Simulation summary

Within DFT (PBEsol), the (11-20) surface of Al4P3As (P3m1) (7.8 Å film) is found to have a γ_surf of 0.83 J/m². The (110) surface of MgZr3Ti2 (P4/mmm) (8.5 Å film) was studied in DFT (r2SCAN), where its γ_surf equals 1.60 J/m². La2IrAg (11-20) (R-3m) (slab thickness = 6.3 Å) was studied in DFT (PBEsol) (remark: doubtful: the cells may differ in a second way, such as a distortion that only some of them made, so their differences needn't come from the stated change), where its γ_surf equals 1.03 J/m². Ta2SnO6 (1 1 0) (C2/m) (slab thickness = 10.6 Å) was studied in DFT (PBEsol) (remark: doubtful: the cells may differ in a second way, such as a distortion that only some of them made, so their differences needn't come from the stated change), where its γ_surf equals 0.59 J/m². Within DFT (r2SCAN), Hf2CN (1 1 0) (P4/nmm) (slab thickness = 9.1 Å) is found to have a γ_surf of 1.70 J/m². Within PET-OMAD-S+D3(BJ) (machine-learned potential), the (110) surface of GaAlSb2 (I-42d) (4.3 Å film) is found to have a γ_surf of 0.73 J/m². Experiment gives V (bcc, Im-3m) a mean surface energy of 2.5 J/m². bcc vanadium metal (1 1 1) (slab thickness = 3.4 Å) was studied in HSE12 (remark: doubtful: it includes the strain energy of another functional's geometry), where its γ_surf equals 2.51 J/m². MgPtCuIn (1 1 0) (F-43m) (slab thickness = 11.2 Å) was studied in HSEsol (remark: doubtful: it includes the strain energy of another functional's geometry), where its γ_surf equals 1.17 J/m². Within hybrid DFT (HSE06), Ta4MoC4 (1 0 0) (I4/m) (slab thickness = 10.4 Å) (remark: doubtful: it includes the strain energy of another functional's geometry) is found to have a γ_surf of 2.87 J/m². TaNbMo2 (1 1 0) (P4/mmm) (slab thickness = 9.0 Å) was studied in optB88-vdW (remark: doubtful: it includes the strain energy of another functional's geometry), where its γ_surf equals 2.75 J/m². Within EAM (force field), NiAu3 (1 1 0) (P4/mmm) (slab thickness = 4.1 Å) is found to have a γ_surf of 1.16 J/m². FeCo5Ga6 (0 0 1) (Immm) (slab thickness = 12.0 Å) was studied in DFT (PBEsol), where its γ_surf equals 1.89 J/m². The (110) surface of Ag2SiAs2 (I-42d) (12.0 Å film) was studied in r2SCAN+D3(BJ)-ATM (remark: doubtful: it includes the strain energy of another functional's geometry), where its γ_surf equals 0.66 J/m². The (100) surface of NpAl4 (Imma) (8.8 Å film) was studied in PBEsol+D3(BJ) (remark: not the ground state; doubtful: it includes the strain energy of another functional's geometry), where its γ_surf equals 1.97 J/m². PdZn5 (1 1 0) (Amm2) (slab thickness = 3.5 Å) was studied in DFT (PBEsol), where its γ_surf equals 1.12 J/m². Within HSE12s, Mg4Zr5 (1 0 0) (I4/mmm) (slab thickness = 14.1 Å) (remark: doubtful: it includes the strain energy of another functional's geometry) is found to have a γ_surf of 1.55 J/m². Within hybrid DFT (HSE06), In3Ga2Te5 (1 1 0) (I4/mmm) (slab thickness = 9.1 Å) (remark: doubtful: it includes the strain energy of another functional's geometry) is found to have a γ_surf of 0.21 J/m². Within DFT (r2SCAN), the (100) surface of BaMgCu (P4/nmm) (8.7 Å film) is found to have a γ_surf of 0.64 J/m². Ga5NPAs3 (0 1 0) (Cm) (slab thickness = 5.7 Å) was studied in r2SCAN+D3(BJ)+SOC (remark: doubtful: it includes the strain energy of another functional's geometry), where its γ_surf equals 0.91 J/m². Within hybrid DFT (HSE06), Cd3Hg2S4Te (0 1 0) (Imm2) (slab thickness = 8.5 Å) is found to have a γ_surf of 0.25 J/m². Within PET-OMat-S (machine-learned potential), Ti2Rh (0 0 1) (I4/mmm) (slab thickness = 14.5 Å) is found to have a γ_surf of 2.34 J/m². Within hybrid DFT (HSE06), the (11-20) surface of K2AlF6 (P-3m1) (11.2 Å film) (remark: doubtful: it includes the strain energy of another functional's geometry) is found to have a γ_surf of 0.23 J/m². Within DFT (r2SCAN), the (100) surface of FeBi2F8 (C2/m) (9.3 Å film) is found to have a γ_surf of 0.86 J/m². PdNiIn3 (11-20) (P-3m1) (slab thickness = 4.4 Å) was studied in hybrid DFT (HSE06) (remark: doubtful: it includes the strain energy of another functional's geometry), where its γ_surf equals 0.95 J/m². LaRhPdSi2 (1 0 0) (I-4m2) (slab thickness = 6.2 Å) was studied in r2SCAN+SOC (remark: doubtful: it includes the strain energy of another functional's geometry), where its γ_surf equals 1.44 J/m². RaPo3 (1 0 0) (P4/mbm) (slab thickness = 4.1 Å) was studied in PET-MAD-S 1.6 (machine-learned potential), where its γ_surf equals 0.34 J/m². Within DFT-LDA, the (001) surface of RhSb (Pnma) (9.5 Å film) (remark: doubtful: it includes the strain energy of another functional's geometry) is found to have a γ_surf of 1.28 J/m². Within DFT-LDA, the (11-20) surface of ScAuIn (P-6m2) (11.6 Å film) (remark: doubtful: it includes the strain energy of another functional's geometry) is found to have a γ_surf of 1.54 J/m². VMo2C2 (11-20) (R-3m) (slab thickness = 5.9 Å) was studied in PET-OMat-S (machine-learned potential), where its γ_surf equals 2.78 J/m². The (100) surface of MgZn2S2Te (Imm2) (6.0 Å film) was studied in DFT (PBEsol), where its γ_surf equals 0.41 J/m². The (10-10) surface of Mo2GaC MAX phase (P63/mmc) (7.9 Å film) was studied in hybrid DFT (HSE06) (remark: doubtful: it includes the strain energy of another functional's geometry), where its γ_surf equals 2.83 J/m². InGaO2 (11-20) (R-3m) (slab thickness = 4.5 Å) was studied in hybrid DFT (HSE06) (remark: doubtful: it includes the strain energy of another functional's geometry), where its γ_surf equals 1.27 J/m².